Calculated properties

Formula  Space group  Case  Theory  Result
SiBi4Te7  P-3m1  Pb replacing Bi (site 1 of 2), 1 in every 16 substituted  rVV10  substitution energy 0.03 eV
intermetallic FePt3(1 0 0) slab  I4/mmm  d_slab = 5.8 Å  r²SCAN  vacuum work function 5.14 eV